{"formula": "tetragonal Y₂Sn₃Sb", "sg": "I4₁/amd", "xc": "r2SCAN", "mean atomic volume [Å3/atom]": 26.7}
{"formula": "tetragonal NaCeCu₂F₈", "sg": "I422", "xc": "r2SCAN+U", "mn* parallel to the (001) plane [m₀]": 14, "effective mass of electrons along the crystallographic c axis [m₀]": 3.8}
{"formula": "La2PdSi2", "sg": "C2/m", "xc": "r2SCAN", "N_5d(EF) of La in states/(eV·La atom)": 0.65, "N_4f(EF) of La in states/(eV·La atom)": 0.052, "N_4d(EF) of Pd in states/(eV·Pd atom)": 0.14, "N_3p(EF) of Si in states/(eV·Si atom)": 0.19}
{"formula": "orthorhombic Sc₅NiPd₂", "sg": "Pbam", "xc": "r2SCAN", "unscreened Drude plasma energy [eV]": 2.40, "smallest eigenvalue of the unscreened plasma frequency tensor [eV]": 1.87, "ħω of the lowest plasmon [eV]": 12.10, "plasmonic quality factor −ε1/ε2 at 633 nm": 0.15, "opaque-surface solar absorptance α_sol [%]": 45, "T_vis of a 10 nm film [%]": 34}
{"formula": "tetragonal CsNaU₂O₇", "sg": "P4/mmm", "xc": "r2SCAN", "mean net atomic charge of Cs from Bader analysis [e]": 0.91, "mean net atomic charge of Na from Bader analysis [e]": 0.91, "mean net atomic charge of U from Bader analysis [e]": 3.01, "mean net atomic charge of O from Bader analysis [e]": -1.12}
{"formula": "tetragonal NaAcTe₂O₈", "sg": "I4̄", "xc": "r2SCAN", "first-neighbor distance r(Te–O) [Å]": 1.83, "first-neighbor distance r(Na–O) [Å]": 2.58, "first-neighbor distance r(Ac–O) [Å]": 2.59}
{"formula": "hexagonal ScNi₃Cu₂", "sg": "P6/mmm", "xc": "r2SCAN", "interband imaginary permittivity ε″ at 3 eV": 14, "interband imaginary permittivity ε″ at 5 eV": 6.6}
{"formula": "TiTa3Al2C2", "sg": "P3m1", "xc": "r2SCAN", "heat of formation [eV atom⁻¹]": -0.67}
{"formula": "DyPdSb", "sg": "P63mc", "xc": "r2SCAN", "5p-projected electron count per Sb site in the occupied bands": 3.7, "occupied Sb 5p band center relative to the Fermi level [eV]": -3.76}
{"formula": "triclinic CaAg₂F₆", "sg": "P1̄", "xc": "r2SCAN+rVV10", "TCW [K]": -33}
{"formula": "LaAu2Sn2", "sg": "P21/m", "xc": "r2SCAN", "mean net atomic charge of La from Bader analysis [e]": 1.62, "mean net atomic charge of Au from Bader analysis [e]": -1.06, "mean net atomic charge of Sn from Bader analysis [e]": 0.24}
{"formula": "Sc3Ni", "sg": "Pnma", "xc": "r2SCAN", "real relative permittivity (n² − k²) at 633 nm": -0.50, "dielectric loss factor ε″ at 633 nm wavelength": 20}